| Formula | Symmetry | Case | Theory | Remark | D(E) averaged from about 0.4 eV below to about 0.4 eV above EF [states/eV per atom] | Spin polarization ratio near the Fermi energy [%] | Total magnetization of the cell [μB] | Maximum local spin moment [μB] |
|---|---|---|---|---|---|---|---|---|
| V3Co13 | Amm2 | neutral Co vacancy (site 6 of 7), 32-atom cell | BEEF-vdW | doubtful | 1.257 | -34.37 | 21.35 | 1.480 |